Calculated properties

HSE12s run on AlS2 in P-1, No. 2 finished: calculated lowest direct band-gap energy E_dir = 2.634 eV
RPA@r²SCAN run on 1T-NbS2 in P-3m1, No. 164 finished: energy difference ΔE with respect to the R3m phase = 24.92 meV per atom